DFT results

Ni₁₂Zr₂Si₇ (space group P3̄)
functional: WC
density of states within about 0.4 eV of the Fermi energy: 0.535 states/eV per atom